When interstitial Cl in diamond cubic Si (Fd-3m) (in the growth that favours it most) is calculated with r2SCAN with HSE06 band edges, the formation energy with Fermi level at valence band top (charge +1) is 3.12 eV and the formation energy with Fermi level at valence band top (charge 0) is 4.24 eV.
When a Ni dopant on a Mg site in tetragonal MgHgCd2S4 (I-42m) (at the chemical potential limit most favorable to the defect) is calculated with r2SCAN+rVV10 with HSE06 band edges, the formation energy with Fermi level at valence band top (charge +1) is -0.15 eV, the formation energy with Fermi level at valence band top (charge 0) is 0.47 eV, the formation energy with Fermi level at valence band top (charge -1) is 2.63 eV and the formation energy with Fermi level at valence band top (charge -2) is 5.67 eV.